Calculated properties

- cesium hexafluorobromate [R3̄m], +1.5% uniaxial strain along [0001]: HSE mean transverse strain ε_trans -0.456 %
- Al₄Ni₃Ag [P4̄m2], +0.8% uniaxial strain along [001]: r²SCAN mean transverse strain ε_trans -0.219 %
- HfCo₄Ge₆ [I4̄2m], +0.5% uniaxial strain along [110]: r²SCAN mean transverse strain ε_trans -0.194 %
- ordered PbS₀.₂₅Te₀.₇₅ [P4/mmm], +2% uniaxial strain along [001]: HSE mean transverse strain ε_trans -0.113 %
- CaAu₂Sn₇ [I4/mmm], +1.5% uniaxial strain along [001]: r²SCAN mean transverse strain ε_trans -0.543 %
- NaLi₂Rh₃S₆ [R3̄], -0.8% uniaxial strain along [0001]: HSE mean transverse strain ε_trans 0.138 %
- magnesium cyanamide [R3̄m], -1% uniaxial strain along [0001]: HSE mean transverse strain ε_trans 0.310 %
- VHfCN [R3m], +1.5% uniaxial strain along [1-100]: r²SCAN mean transverse strain ε_trans -0.336 %
- cadmium metaborate [I4/m], -2.4% uniaxial strain along [001]: HSE mean transverse strain ε_trans -0.058 %
- niobium diselenide [P6₃mc], +0.5% uniaxial strain along [11-20]: r²SCAN+D3(BJ) mean transverse strain ε_trans -0.113 %
- chalcopyrite silver aluminum selenide, -1% uniaxial strain along [001]: HSE mean transverse strain ε_trans 0.391 %
- In4AlN4As [R3m], +2.4% uniaxial strain along [0001]: r²SCAN mean transverse strain ε_trans -0.598 %